First-principles data

Tris(cyclopentadienyl)lanthanum adsorbed on a full inhibitor layer of butanethiol (bound by BuSH + OH* → C4H9S* + H2O; 3.3 per nm²) on a-HfO2 slab with 6.7 surface OH per nm² (in-plane cell area 1.19 nm², pressure of the gas 10 Pa) was studied in transition-state theory on rev-vdW-DF2//r2SCAN+rVV10 (remark: not checked against measurements; one patch of a glass that a learned potential made; with estimated vibrations), where its log10 of the equilibrium fractional coverage by the intact molecule, ignoring reactions (250 °C) equals -5.8.